Task: estimate the DFT-HSE06 result for a (001) slab of NiCu3 (thickness ≈ 13 Å, indexed as {10-10} in the underlying hexagonal cell, In substituted for the outermost Cu).
Answer: DOS within ~0.2 eV of EF 0.281 states/eV per atom

Q: What does DFT-PBEsol give for the (010) facet of LaNiAu2 (space group Cmcm) (14.6-Å-thick slab)?
A: The DOS within ~0.2 eV of EF is 0.603 states/eV per atom.

Task: estimate the DFT-HSE06 result for a (110) slab of ordered SrMg0.5Zn0.5 (≈14-Å-thick layer with the outermost Zn substituted by Ag, indices in the ordered crystal's lattice basis).
Answer: DOS within ~0.2 eV of EF 0.715 states/eV per atom

Task: estimate the r2SCAN+rVV10 result for the (11-20) facet of RbPdF6 (space group R-3m) (7.7-Å-thick slab).
Answer: DOS within ~0.2 eV of EF 1.441 states/eV per atom

Q: What does AM05 give for the (001) facet of Rh8Sn (space group I4/mmm) (7.7-Å-thick slab)?
A: The DOS within ~0.2 eV of EF is 1.808 states/eV per atom.

Task: estimate the r2SCAN+D3(BJ) result for a nanosheet of Mo2ReSSe5 (space group Cm) (2 monolayers).
Answer: DOS within ~0.2 eV of EF 0.561 states/eV per atom

Q: What does DFT-r2SCAN give for the (10-10) facet of La6Ag2Zn (space group P-3m1) (14.1-Å-thick slab) (remark: doubtful)?
A: The DOS within ~0.2 eV of EF is 1.055 states/eV per atom.

Q: What does r2SCAN+SOC give for the (10-10) facet of Ti3Mo3Ge2Si (space group P-62m) (18.1-Å-thick slab)?
A: The DOS within ~0.2 eV of EF is 0.705 states/eV per atom.

Task: estimate the DFT-HSE06 result for the (001) facet of RuRh2 (space group I4/mmm) (17.0-Å-thick slab).
Answer: DOS within ~0.2 eV of EF 0.813 states/eV per atom

Task: estimate the DFT-HSE06 result for a (110) slab of CuAu5Sn4 (approximately 12 Å thick, with Ag on the outermost Sn sites).
Answer: DOS within ~0.2 eV of EF 0.363 states/eV per atom

Q: What does DFT-PBEsol give for the (100) facet of Pt2NiZn (space group I4/mmm) (5.8-Å-thick slab)?
A: The DOS within ~0.2 eV of EF is 1.045 states/eV per atom, the near-EF spin polarization is -31.75 % and the max. atomic spin moment ms is 0.571 μ_B.

Q: What does DFT-r2SCAN give for a (110) slab of AgZnTe2 (approximately 9 Å thick, with S on the outermost Te sites) (remark: doubtful: the cells may differ in a second way, such as a distortion that only some of them made, so their differences needn't come from the stated change)?
A: The DOS within ~0.2 eV of EF is 0.541 states/eV per atom.

Q: What does DFT-r2SCAN give for the (100) facet of TiV5 (space group Cmmm) (6.4-Å-thick slab)?
A: The DOS within ~0.2 eV of EF is 1.611 states/eV per atom.

Q: What does DFT (LDA) give for ZrNbAlC (space group P-6m2)?
A: The DOS within ~0.2 eV of EF is 0.381 states/eV per atom.

Q: What does DFT-PBEsol give for the (100) facet of LaPt2ZnSi (space group P4/nmm) (8.4-Å-thick slab)?
A: The DOS within ~0.2 eV of EF is 0.619 states/eV per atom.

Task: estimate the DFT-r2SCAN result for Pd6SiSb2 (space group P-62m).
Answer: DOS within ~0.2 eV of EF 0.396 states/eV per atom

Task: estimate the DFT-r2SCAN result for the (11-20) facet of Au3ZnSn3 (space group R-3) (7.9-Å-thick slab) (remark: doubtful).
Answer: DOS within ~0.2 eV of EF 0.366 states/eV per atom

Task: estimate the DFT-r2SCAN result for the (100) surface of Pd8AgZn2 (space group C2/m) (13.1 Å film).
Answer: DOS within ~0.2 eV of EF 0.737 states/eV per atom

Task: estimate the DFT-PBEsol result for the (100) facet of IrPdZnSn (space group I-4m2) (6.2-Å-thick slab).
Answer: DOS within ~0.2 eV of EF 0.514 states/eV per atom

Task: estimate the rev-vdW-DF2 result for a nanosheet of WSeTe (space group C2/m) (4 monolayers).
Answer: DOS within ~0.2 eV of EF 0.261 states/eV per atom

Task: estimate the DFT (LDA) result for a nanosheet of MnNiSTe (space group R3m) (3 monolayers).
Answer: DOS within ~0.2 eV of EF 0.576 states/eV per atom, near-EF spin polarization 39.00 % and max. atomic spin moment ms 3.458 μ_B

Q: What does DFT-r2SCAN give for the (100) facet of SrPt2ZnGe (space group I-4m2) (4.3-Å-thick slab)?
A: The DOS within ~0.2 eV of EF is 0.452 states/eV per atom.

Task: estimate the DFT-HSE06 result for the (100) facet of Fe3N2 (space group Pnma) (5.7-Å-thick slab).
Answer: DOS within ~0.2 eV of EF 0.182 states/eV per atom, near-EF spin polarization -10.47 % and max. atomic spin moment ms 2.998 μ_B

Task: estimate the DFT-HSE06 result for Ag3Te (space group I4/mmm).
Answer: DOS within ~0.2 eV of EF 0.110 states/eV per atom